At the r2SCAN+rVV10 level, the (102) surface of Mg2HgCdS4 (space group I-42m) shows an ionization potential of 6.44 eV.
According to r²SCAN, the (21-31) surface of CrY3O6 (space group R-3) has an ionization potential of 4.35 eV.